Compound; Symmetry; Theory; Work function [eV]
LiSr₂Ga₇(112) surface; P4̄m2, No. 115; r²SCAN; 3.70
FeCo₄Al(310) surface; C2/m, No. 12; r²SCAN; 4.76
CrNi₃Sb₄(101̄0) surface; P3̄m1, No. 164; r²SCAN; 4.70
Nb₃Cu₂(112) surface; I4/mmm, No. 139; r²SCAN; 4.14
GaHf₆N₃(201̄) surface; P2₁/m, No. 11; r²SCAN; 4.17
Na₆PdSn₂(101̄1) surface; R3̄m, No. 166; DFT-LDA; 2.81
Sc₃IrO(132) surface; Cmcm, No. 63; r2SCAN+rVV10; 3.31
BaAu₂Sb₂(112̄) surface; P2₁/m, No. 11; r2SCAN+rVV10; 4.00